Computed values

Mo(CO)6 on an a-Si3N4 slab with 4.3 NH2 and 4.3 NH per nm², coverage 0.86 per nm², reacted: MoC6H2NO6 (with NH2 from the surface, on Si) by rev-vdW-DF2//r²SCAN+rVV10 (remark: not checked against measurements; one small patch, and a learned potential made the glass; the surface is metastable, as it has a lower form; other products may be lower) → reactive adsorption energy from the gas (negative if exothermic) -0.49 eV
amorphous In2O3 (a-In2O3), O atom (bonded to 4 In; 3.48 Å from the defect) at an O vacancy (charge +2; the missing O was bonded to 3 In; nearest metals In at 2.5 Å, In at 2.7 Å, In at 2.8 Å, In at 2.9 Å and In at 3.6 Å) by r²SCAN (remark: such values missed their lab check; a learned potential made the glass) → quadrupole coupling C_Q of ¹⁷O 2.77 MHz, field-gradient asymmetry η 0.85
non-crystalline SiO2 with 4.1 surface OH groups per square nanometer, reaction Ru(tmm)(CO)3 → Ru(tmm)(CO)2* + CO (Ru(tmm)(CO)3 = tricarbonyl(trimethylenemethane)ruthenium) at a full inhibitor layer of trimethoxy(phenyl)silane (bound by SiPh(OMe)3 + H* → SiC8H11O2* + CH4O; 2.1 per nm²), 1.45 nm² supercell, gas pressure 10 Pa by transition-state theory on rev-vdW-DF2//r²SCAN+rVV10 (remark: not checked against measurements; one patch of a glass that a learned potential made; the slab has a lower form; with estimated vibrations) → log10 of the rate constant of the reaction from the adsorbed state in s⁻¹ (250 °C) -13.3
t-BaTiO3(001) (space group P4mm) between Co-terminated CoAl(001) electrodes in short circuit, 17-cation-layer film, TiO2 termination, CsCl-structured CoAl strained to the film lattice, abrupt monodomain model, polarization pointing from the first layer to the last by r²SCAN+rVV10 (remark: not checked against measurements) → density of states at the Fermi level in cation plane 13 0.0076 per eV per cation, density of states at the Fermi level in cation plane 14 0.00046 per eV per cation, density of states at the Fermi level in cation plane 15 0.050 per eV per cation, density of states at the Fermi level in cation plane 16 0.0094 per eV per cation, density of states at the Fermi level in cation plane 17 0.27 per eV per cation
antiparallel-stacked PtS2 bilayer in the AbC AcB configuration, stacking listed bottom to top, anions in uppercase, under an out-of-plane electric field D/ε0, positive pointing up, fixed atomic positions by LDA (remark: not checked against measurements) → out-of-plane electronic polarizability per area over ε0 (slope of the potential step against the field) 9.07 Å
hcp Ru(0001) / fluorite PtAl2(110) junction, stacking listed from the bottom, 15:4 coincidence supercell, up to 1.5% strain, close-packed rows aligned by r²SCAN (remark: an idealized interface; a lower structure may exist) → net Bader charge per area of the lower Ru -7.2 e/nm², net Bader charge per area of the upper PtAl2 7.2 e/nm²
bare Ru(0001), reaction HfCpCl3 → Hf(C5H5)Cl2* + Cl* (HfCpCl3 = trichloro(cyclopentadienyl)hafnium) at a full inhibitor layer of acetic acid (bound by AcOH → C2H3O2* + ½ H2; 7.6 per nm²), less one molecule per cell,, 1.57 nm² cell, gas at 10 Pa by transition-state theory on r²SCAN+rVV10 (remark: not checked against measurements; from a constrained structure, not a true saddle; the final products' energy is unknown; the inhibitors move aside, over an unknown barrier; with estimated vibrations) → log10 of the net rate per site in s⁻¹, ignoring competing reactions (150 °C) -30.0, log10 of the net rate per site in s⁻¹, ignoring competing reactions (250 °C) -24.7, log10 of the net rate per site in s⁻¹, ignoring competing reactions (350 °C) -21.0
non-crystalline TiO2 with 4.1 surface OH groups per square nanometer, TiCl4 adsorbed on a full inhibitor layer of butanethiol (bound by BuSH + OH* → C4H9S* + H2O; 2.7 per nm²), less one molecule per cell,, 1.46 nm² surface unit cell by transition-state theory on optB88-vdW//r²SCAN+rVV10 (remark: not checked against measurements; one patch of a glass that a learned potential made; with estimated vibrations) → Arrhenius activation energy of molecular desorption (250 °C) 1.45 eV, log10 of the rate constant of molecular desorption in s⁻¹ (150 °C) -0.2, log10 of the rate constant of molecular desorption in s⁻¹ (250 °C) 3.1, log10 of the rate constant of molecular desorption in s⁻¹ (350 °C) 5.4